According to r2SCAN+rVV10, monoclinic K₃SiSe₃ [C2/m] has an average Bader charge of K of 0.80 e, an average Bader charge of Si of 1.66 e and an average Bader charge of Se of -1.36 e.

At the r²SCAN level, La8Ga2Ti2O19 [Pm] shows an average Bader charge of La of 2.16 e, an average Bader charge of Ga of 1.82 e, an average Bader charge of Ti of 2.26 e and an average Bader charge of O of -1.34 e.

According to r2SCAN+rVV10, cubic NbTl₃S₄ [I4̄3m] has an average Bader charge of Tl of 0.61 e, an average Bader charge of Nb of 1.90 e and an average Bader charge of S of -0.94 e.

According to r²SCAN, orthorhombic Ir₃Ca₂Ge₄ [Cmce] has an average Bader charge of Ca of 1.37 e, an average Bader charge of Ir of -1.00 e and an average Bader charge of Ge of 0.07 e.

At the r²SCAN level, ScMn2GeC [Cmcm] shows an average Bader charge of Sc of 1.72 e, an average Bader charge of Mn of 0.46 e, an average Bader charge of Ge of -0.91 e and an average Bader charge of C of -1.73 e.

At the r²SCAN level, double perovskite RuLuBa₂O₆ shows an average Bader charge of Ba of 1.58 e, an average Bader charge of Lu of 2.17 e, an average Bader charge of Ru of 2.13 e and an average Bader charge of O of -1.24 e.

According to r2SCAN+U, rhombohedral Mo₄Cu₃O₁₂ [R3̄] has an average Bader charge of Cu of 1.15 e, an average Bader charge of Mo of 2.55 e and an average Bader charge of O of -1.14 e.

At the r²SCAN level, orthorhombic RuTeSe [Fdd2] shows an average Bader charge of Ru of 0.18 e, an average Bader charge of Te of 0.09 e and an average Bader charge of Se of -0.27 e.